First-principles data

BaBi₂Al₂O₇ (space group R32, rhombohedral), Sn replacing Bi, 1 out of 8 by HSE06 → computed widest DOS gap near the Fermi level EF 1.969 eV, computed E_LUMO − E_HOMO 1.930 eV, net spin magnetic moment per cell 1 μB, largest local magnetic moment (spin contribution) 0.112 μB
In₄Ga₃BP₈ (space group P2, monoclinic) by PBEsol → computed widest DOS gap near the Fermi level EF 0.747 eV, computed E_LUMO − E_HOMO 0.747 eV